First-principles data

DD-RSH-CAM run on 2H-molybdenum diselenide, O interstitial finished: shortest O–Mo separation, defect charge -1 = 1.98 angstrom